Simulation summary

ZrAt2 [P6_3/mmc] / r²SCAN+D4 / bulk elastic modulus: 25 GPa
FeCoBe2 [Fm-3m], no spin / r2SCAN meta-GGA / volume per atom: 8.6 Å³/atom